Simulation summary

Within LAK on r²SCAN geometries, an O atom (bonded to 1 In and 3 Zn at 1.88 to 2.16 Å) in a-InGaZnO<sub>4</sub> model prepared by cooling at 270 K/ps (quenched, defect-free, sample ID 4) (remark: such values missed their lab check; a learned potential made the glass) is found to have an oxygen-17 quadrupolar coupling C_Q of 2.30 MHz.
Within LAK on r²SCAN geometries, an O atom (bonded to 2 In and 2 Zn at 1.95 to 2.44 Å) in a-InGaZnO (In:Ga:Zn = 3:1:2) (quenched, defect-free, sample ID 3) (remark: such values missed their lab check; a learned potential made the glass) is found to have an oxygen-17 quadrupolar coupling C_Q of 2.68 MHz.
Within HSE06 on r²SCAN geometries, an O atom (bonded to 4 In; 3.54 Å from the defect) at an O vacancy holding one H (charge +1; as H on metal; the missing O was bonded to 4 In; nearest metals In at 1.8 Å, In at 2.6 Å, In at 2.6 Å, In at 3.6 Å and In at 3.6 Å) in In<sub>2</sub>O<sub>3</sub> with an amorphous structure (remark: such values missed their lab check; a learned potential made the glass; includes a lasting rearrangement of the glass) is found to have an oxygen-17 quadrupolar coupling C_Q of -2.07 MHz.
Within r2SCAN meta-GGA, an O atom (bonded to 2 In and 1 Ga; 2.11 Å from the defect) at interstitial H (charge -1; as a hydroxyl; nearest metals Zn at 2.4 Å, Ga at 2.9 Å, In at 2.9 Å, In at 2.9 Å and In at 3.0 Å) in a-InGaZnO (In:Ga:Zn = 2:1:1) (remark: such values missed their lab check; a learned potential made the glass; it may ionize in a larger cell; metals trap two of the electrons, and in HSE06 such forms are almost never as stable as charge +1) is found to have an oxygen-17 quadrupolar coupling C_Q of 4.38 MHz and an EFG asymmetry parameter η of 0.30.